DFT results

Task: estimate the PBEsol result for ZnCl2 (space group Pnnm) (remark: without LO-TO splitting).
Answer: highest-frequency Γ mode without LO–TO splitting 300 cm⁻¹